First-principles data

- 3-atom Nb nanocluster on bare Si-Co-Si-terminated CoSi₂(111): r²SCAN+rVV10 (remark: this method missed its lab check; reactions weren't searched for, so a lower one may exist) energy difference E(surface bonds broken) − E(lowest intact form) -1.39 eV
- a 4-atom Nb cluster on a free monolayer of MoS2, with one top S in 16 missing: r²SCAN+rVV10 (remark: this method missed its lab check; reactions weren't searched for, so a lower one may exist) energy difference E(surface bonds broken) − E(lowest intact form) -3.09 eV
- Co_4 on O-terminated TiN(111) (O filling the next N layer's sites, H on 1/3 of the O): r²SCAN+rVV10 (remark: an idealized termination; this method missed its lab check; reactions weren't searched for, so a lower one may exist) energy difference E(surface bonds broken) − E(lowest intact form) -2.55 eV
- a 4-atom W cluster on α-cristobalite SiO2(101) with 4.9 Si-CH3 per nm²: r²SCAN+rVV10 (remark: this method missed its lab check; reactions weren't searched for, so a lower one may exist) energy difference E(surface bonds broken) − E(lowest intact form) -1.50 eV
- a 6-atom Cu cluster on Ge(100)-(2×1), with one H on each dimer atom: r²SCAN+rVV10 (remark: this method missed its lab check; reactions weren't searched for, so a lower one may exist) energy difference E(surface bonds broken) − E(lowest intact form) -2.48 eV
- 2-atom Nb cluster on the bare, p(2×2)-reconstructed Si(100) surface with buckled dimers: r²SCAN+rVV10 (remark: this method missed its lab check; reactions weren't searched for, so a lower one may exist) energy difference E(surface bonds broken) − E(lowest intact form) -0.63 eV